First-principles data

1. an N dangling bond (backed by three Ga) with Se in place of the N near the interface of Si3N4 on the polar faces of GaN, 1.0 Å into the GaN from interface 2, the N face, (000-1), of GaN against Si3N4: HSE06 (remark: one site in one model; not checked against measurements) passivation reaction energy (negative if exothermic) exchanging atoms with trigonal Se and N2 molecules (Fermi level at mid-gap of GaN) -0.50 eV